First-principles data

* Rb2ZrClI3Br2 (space group Cm): HISS volume 39.9 Å³/atom
* tetragonal Pd2YCa (space group P4/mmm, #123): r2SCAN+rVV10 volume 21.3 Å³/atom
* orthorhombic Ag2Sc2Ba2S4TeSe (space group Amm2, #38): rMS-RPBEl volume 26.0 Å³/atom
* monoclinic Zn2Rb2OSe2 (space group C2/m, #12): DFT (PBEsol) volume 23.4 Å³/atom
* tetragonal AlP (space group P42/mnm, #136), +1.5% biaxial strain in the (100) plane: SG4 volume 21.2 Å³/atom
* tetragonal Al2Co (space group P4/mmm, #123): SG4 volume 14.6 Å³/atom
* monoclinic Al2K2Se3Te (space group C2, #5): SevenNet-0+D3(BJ) (machine-learned potential) volume 29.1 Å³/atom
* tetragonal Ag3Au (space group I4/mmm, #139): r2SCAN+D3(BJ)-ATM volume 17.1 Å³/atom
* tetragonal InCuAg (space group I4mm, #107), -3% biaxial strain in the (100) plane: DFT (PBEsol) volume 16.4 Å³/atom
* Zr3MnO (space group Pm-3m): r2SCAN meta-GGA volume 17.6 Å³/atom
* monoclinic Ni5V (space group C2/m, #12), +1.5% uniaxial strain along [001]: PET-OMat-S (machine-learned potential) volume 11.1 Å³/atom
* orthorhombic ordered In0.25Al0.75N (space group Amm2, #38), -2.4% uniaxial strain along [100]: PET-OMat-S (machine-learned potential) volume 11.8 Å³/atom